Computed values

Na₂ZnSe₂ (space group No. 72)
functional: DFT (r2SCAN)
hole mass (along c): 1.2 m_e
hole mass (along b): 1.4 m_e
hole mass (along a): 1.7 m_e

BaMgP₂O₇ (space group No. 14)
functional: DFT (r2SCAN)
hole mass (along a): 6.8 m_e
hole mass (along b): 30 m_e

Li₂CdGeCl₆ (space group No. 146)
functional: DFT (r2SCAN)
hole mass (in the ab plane): 3.4 m_e
hole mass (along c): 3.0 m_e

C₃₀H₁₄F₁₀ (space group No. 2)
functional: r2SCAN+rVV10
hole mass (at 3° from [11−1]): 0.23 m_e
hole mass (at 19° from b): 1.9 m_e
hole mass (at 21° from a): 44 m_e